Simulation summary

formula & system & functional & remark & vertical electron affinity [eV] & electron affinity E(optimized neutral) − E(optimized anion) [eV] & vertical detachment energy of the anion [eV] \\
\hline
gaseous Ni(allyl)(hfac) & name: (allyl)(hexafluoroacetylacetonato)nickel & r²SCAN-D4//ωB97X-D3(BJ) & not checked against measurements & 0.94 & 1.47 & 1.61 \\